interstitial F near the interface of amorphous HfO2 on amorphous InGaZn4O7, 4.6 Å into the amorphous HfO2 from interface 1, bonded to 2 Hf at charge +1, bonded to 3 Hf at charge -1 by TASK (remark: one site in one model; includes a wider rearrangement of the stack; involves a charge at which the stack's own anions bond to each other; its depth differs with its charge; the same calculation in HSE06 missed its lab check) => E(+1/-1) − E_V, with E_V of amorphous InGaZn4O7 0.53 eV
near-interface C_O plus H in an a-Al2O3/a-InGaZn4O7 stack, 6.6 angstroms inside the InGaZn4O7 (amorphous) from interface 1 by TASK (remark: one site in one model; a metastable level in HSE06; the glass itself may hold the carrier; the passivant doesn't stay bonded at the defect; includes a wider rearrangement of the stack; the same calculation in HSE06 missed its lab check) => E(+3/+2) − E_V, with E_V of amorphous InGaZn4O7 1.85 eV, E(+2/+1) − E_V, with E_V of amorphous InGaZn4O7 1.54 eV, E(0/-1) − E_V, with E_V of amorphous InGaZn4O7 0.87 eV